{"formula": "WAl", "sg": "Cmcm", "xc": "r2SCAN", "remark": "without LO-TO splitting", "highest optical phonon frequency at Γ [1/cm]": 420}
{"formula": "TlZnRhI6", "sg": "P312", "xc": "r²SCAN+D3(BJ)-ATM+SOC", "calculated smallest direct gap [eV]": 1.234}